First-principles data

Q: What does PBEsol on r2SCAN geometries give for Zn dissolved in trigonal diniobium nitride (P-31m, No. 162) (chemical potentials bounded by the elemental phases or spontaneous vacancy formation, competing compounds not considered) (remark: the same calculation in r2SCAN missed its lab check)?
A: The equilibrium activation energy of diffusion by Nb vacancies, from its most stable site (Nb-rich) is 6.13 eV and the equilibrium activation energy of diffusion by Nb vacancies, from its most stable site (N-rich) is 4.52 eV.